r2SCAN+rVV10 gives a Hf atom (in a molecule with no bond to the surface; bonded to 3 N and 5 C) of intact adsorbed HfCp(NMe2)3 on α-cristobalite SiO2(101) with 2.4 OSiMe3 and 2.4 OH per nm² (coverage 0.61 per nm²) (remark: one of several forms of this termination) a smallest bonded Hf–N distance of 2.04 Å, a longest Hf-N bond distance of 2.07 Å, a smallest bonded Hf–C distance of 2.48 Å, a longest Hf-C bond distance of 2.57 Å and a z coordinate relative to the highest non-hydrogen atom of the slab without adsorbate of 2.0 Å.